* AlIn$_4$Li$_2$As$_3$Se$_4$ (C2), (170) facet: r2SCAN+rVV10 surface energy γ 0.6 J/m2
* GeO$_2$ (Pa$\bar{3}$), (110) facet: DFT (r2SCAN) surface energy γ 1.1 J/m2
* Co4Ge3Sb6Te3 (R-3), (01-12) surface, no spin: DFT (r2SCAN) (remark: may be polar) surface energy γ 0.9 J/m2
* WC-type RuB, (21$\bar{3}$0) facet: DFT (r2SCAN) surface energy γ 3.1 J/m2
* V$_2$TiO$_6$ (P4$_2$/mnm), (110) facet: DFT (r2SCAN) surface energy γ 0.6 J/m2
* SOF2 (Cm), (021) surface: r2SCAN+rVV10 (remark: perhaps lowered by a distortion) surface energy γ 0.2 J/m2
* Rh$_3$Cr (P6$_3$/mmc), (20$\bar{2}$1) facet: DFT (r2SCAN) surface energy γ 2.4 J/m2
* MoSnO$_4$ (Pnna), (100) facet: DFT (r2SCAN) surface energy γ 0.3 J/m2
* Re$_2$WHfN$_6$ (Amm2), (120) facet: DFT (r2SCAN) surface energy γ 2.5 J/m2
* Ge$_2$TeSe (R3m), (11$\bar{2}$0) facet: DFT (r2SCAN) surface energy γ 0.3 J/m2
* AlNb$_6$Ta (R$\bar{3}$m), (01$\bar{1}$2) facet: DFT (r2SCAN) surface energy γ 2.5 J/m2
* SnHg$_2$ (P$\bar{3}$m1), (10$\bar{1}$2) facet: r2SCAN+rVV10 surface energy γ 0.4 J/m2
* Zn$_2$Ba$_2$BrF$_7$ (P2$_1$/m), (100) facet: DFT (r2SCAN) surface energy γ 0.4 J/m2
* Hf$_3$YKCN$_4$ (R3m), (10$\bar{1}$7) facet: DFT (r2SCAN) (remark: may be polar) surface energy γ 1.6 J/m2
* Cu$_2$Se (P$\bar{1}$), (001) facet: r2SCAN+rVV10 surface energy γ 0.2 J/m2
* Ni$_2$Tl$_2$O$_7$ (C2), (11$\bar{1}$) facet, no spin: r2SCAN+U (remark: may be polar) surface energy γ 0.9 J/m2
* Lu5CN4 (P4/nmm), (111) surface: DFT (r2SCAN) surface energy γ 1.4 J/m2
* InPtSc (P$\bar{6}$2m), (10$\bar{1}$1) facet: DFT (r2SCAN) surface energy γ 1.3 J/m2
* Fe$_3$V (Fm$\bar{3}$m), (331) facet: DFT (r2SCAN) surface energy γ 2.7 J/m2
* Na$_8$LiC$_3$N$_{15}$ (Pm$\bar{3}$m), (110) facet: DFT (r2SCAN) (remark: may be polar) surface energy γ 0.7 J/m2
* Sc$_2$Mg$_5$O$_8$ (I4/mmm), (114) facet: DFT (r2SCAN) (remark: may be polar) surface energy γ 1.7 J/m2
* Cu2AuVSe4 (P-3m1), (10-10) surface: DFT (r2SCAN) surface energy γ 0.3 J/m2
* VNaO$_3$ (R$\bar{3}$), (10$\bar{1}$7) facet: r2SCAN+rVV10 surface energy γ 0.6 J/m2
* Ga$_6$Rh (Ccce), (001) facet: DFT (r2SCAN) surface energy γ 0.7 J/m2
* BiSr$_2$K (Cmcm), (011) facet: r2SCAN+rVV10 surface energy γ 0.4 J/m2
* GaSb3O6 (P21), (001) surface: r2SCAN+rVV10 surface energy γ 0.3 J/m2
* Be$_2$W (I4/mmm), (103) facet: DFT (r2SCAN) surface energy γ 2.2 J/m2
* Nb$_3$TiHf$_2$O$_9$N$_3$ (P2$_1$), (10$\bar{1}$) facet: DFT (r2SCAN) surface energy γ 1.3 J/m2
* Cu$_2$ThP$_2$ (P$\bar{3}$m1), (10$\bar{1}$3) facet: DFT (r2SCAN) surface energy γ 0.8 J/m2
* Ti$_3$ON (R$\bar{3}$), (10$\bar{1}$4) facet: DFT (r2SCAN) surface energy γ 2.1 J/m2
* AlB2-type YB$_2$, (21$\bar{3}$1) facet: DFT (r2SCAN) surface energy γ 2.0 J/m2
* elpasolite ErNaCs$_2$F$_6$, (110) facet: DFT (r2SCAN) surface energy γ 0.4 J/m2